First-principles data

## rhombohedral Cu3Au2 (space group R-3m, #166)
DFT-PBEsol results
volume: 14.6 Å³/atom